Simulation summary

crystal & system & method & remark & result \\
\hline
amorphous InGaZnO4 quenched at 270 K/ps & O atom (bonded to 3 In and 1 Ga at 1.89 to 2.32 Å), defect-free, quenched sample 6 & r2SCAN meta-GGA & such values missed their lab check; a learned potential made the glass & C_Q(¹⁷O) -4.19 MHz; electric-field-gradient (EFG) asymmetry η 0.13 \\
amorphous indium gallium zinc oxide with an atomic ratio of In:Ga:Zn = 1:3:2 & O atom (bonded to 1 In, 1 Ga and 1 Zn; 3.40 Å from the defect) at an O vacancy holding one H (charge +1; as H on metal; the missing O was bonded to 2 In, 1 Ga and 1 Zn; nearest metals Ga at 1.7 Å, In at 2.1 Å, In at 2.6 Å, Zn at 2.6 Å and Ga at 3.7 Å) & HSE06 on r2SCAN geometries & such values missed their lab check; a learned potential made the glass & C_Q(¹⁷O) 5.14 MHz \\
amorphous In-Ga-Zn oxide (In:Ga:Zn = 2:1:2) & O atom (bonded to 2 In and 2 Zn; 3.09 Å from the defect) at interstitial H (charge +1; as a hydroxyl; nearest metals In at 2.5 Å, Zn at 2.7 Å, In at 2.8 Å, Ga at 2.9 Å and In at 3.1 Å) & LAK on r2SCAN geometries & such values missed their lab check; a learned potential made the glass & C_Q(¹⁷O) -2.40 MHz \\
amorphous In-Zn oxide (In:Zn = 1:2) & O atom (bonded to 2 In and 2 Zn; 3.84 Å from the defect) at interstitial H (charge +1; as a hydroxyl; nearest metals Zn at 2.3 Å, Zn at 2.4 Å, In at 2.4 Å, Zn at 2.4 Å and In at 2.8 Å) & r2SCAN meta-GGA & such values missed their lab check; a learned potential made the glass & C_Q(¹⁷O) 1.29 MHz; electric-field-gradient (EFG) asymmetry η 0.58 \\